RPBE on rescaled rev-vdW-DF2 geometries run on inward diffusion of B at the Co/Si-terminated CoSi(100) surface, 1.3 B atoms/nm², from its most stable site up to 2.15 Å deep to that 2.15 to 4.3 Å deep (remark: not checked against measurements; a host atom moved far off its site; metastable, as a structure with a displaced host atom lies lower; the saddle leads to a state with a displaced host atom; not the effective barrier, as the route passes a lower minimum that would trap the atom) finished: ETS − EIS without zero-point energy = 0.84 eV
r2SCAN+rVV10 on rescaled rev-vdW-DF2 geometries run on inward diffusion of P at the stepped Ir(211) surface, 1.4 P atoms/nm², from its most stable site up to 2.15 Å deep to that 2.15 to 4.3 Å deep (remark: not checked against measurements; a host atom moved far off its site; metastable, as a structure with a displaced host atom lies lower; the saddle leads to a state with a displaced host atom; not the effective barrier, as the route passes a lower minimum that would trap the atom) finished: ETS − EIS without zero-point energy = 3.21 eV
RPBE on rescaled rev-vdW-DF2 geometries run on outward diffusion of O at the Si-terminated Mo3Si(110) surface, 1.5 O atoms/nm², from its most stable site 2.15 to 4.3 Å deep to that up to 2.15 Å deep (remark: not checked against measurements; not the effective barrier, as the route passes a lower minimum that would trap the atom) finished: ETS − EIS without zero-point energy = 0.53 eV
r2SCAN+rVV10 on rescaled rev-vdW-DF2 geometries run on Si diffusing outward at the Nb(110) surface, 1.6 Si nm⁻², emergence from the most stable subsurface site (2.15–4.3 Å deep) to the most stable surface site (remark: not checked against measurements; metastable, as a structure with a displaced host atom lies lower; a lower route may have been missed; the saddle leads to a state with a displaced host atom; not the effective barrier, as the route passes a lower minimum that would trap the atom) finished: ETS − EIS without zero-point energy = 1.17 eV